Calculated properties

Within PBEsol, iridium on the ruthenium site (Ir(Ru)) (site 1 of 2) in Ca2Ru2O7 in No. 74 (1 in every 8 substituted) (remark: doubtful) is found to have a substitution energy of 0.56 eV.
As substituting for Ge in Pd7AlGe2 in I4/mmm (1 in 6) was studied in SG4 (remark: doubtful: it includes the strain energy of another functional's geometry), where its substitution energy equals 0.30 eV.